DFT results

## the reaction CH3OH* → CH2OH* + H* on Ru(0001) precovered with 1.3 dmbd per nm², 1.59 nm² cell, dmbd: 2,3-dimethylbutadiene
harmonic transition-state theory on optB88-vdW//rev-vdW-DF2 results
remark: the same calculation in rev-vdW-DF2 missed its lab check on clean surfaces' barriers; any barrier to entering the layer is left out
log₁₀ of the reaction probability per gas-surface collision at 300 °C, without blocking by the layer: -4.2